Computed values

compound	theory	remark	thermochemical threshold at 0 K [eV]
Br-loss channel forming CCl2Br⁻ in DEA to gaseous CCl2Br2	B2GP-PLYP-D3(BJ)//ωB97X-D3(BJ)	not checked against measurements	0.16